At the r²SCAN+rVV10 level, PtSe2Br6 (P-1) shows an energy of formation of -0.22 eV/atom.
At the r²SCAN+rVV10 level, NbCr2O5F (#1) shows an energy of formation of -2.68 eV/atom.
According to r²SCAN, CuMnSeI (P4/nmm) has an energy of formation of -0.54 eV/atom.
According to r²SCAN, the copper magnesium nickel oxide CuMgNi3O5 (#12) has an energy of formation of -1.41 eV/atom.